With DFT (PBEsol), we obtain for a (111)-oriented slab of Au (roughly 12 Å in thickness, outermost Au sites occupied by Pt) a calculated bandgap energy of 0.0 eV.
With DFT (PBEsol), we obtain for ZnSiAsBi in R3m a lattice parameter a of 4.163 angstrom, a cell parameter along the c axis of 20.48 angstrom, a mass density of 6.114 g/cc, an average nearest-neighbor distance of 2.454 angstrom and a shortest interatomic distance d_min of 2.343 angstrom.
Calculations on Hf4Si3GeO16 in P-43m with MACE-MPA-0+D3(BJ) (machine-learned potential) yield an E_f of -3.0 eV/atom.
With DFT (PBEsol), we obtain for TaK₂RbO₈ in I-4 a V/N of 15 Å3/atom.